| Formula | Space group | Functional | Remark | Result |
|---|---|---|---|---|
| LaYLu2O6 | Pmn21 | OFR2 | - | directionally averaged hole effective mass (harmonic mean) 1.192 m0; median energy of optical excitations 8.363 eV |
| MgCu2TiS4 | I-4 | HSE06 hybrid DFT | doubtful | directionally averaged hole effective mass (harmonic mean) 1.239 m0 |